Calculated properties

Hf₃ZrS₈ (space group P4̄2m); HSE06@PBE; calculated band gap: 1.89 eV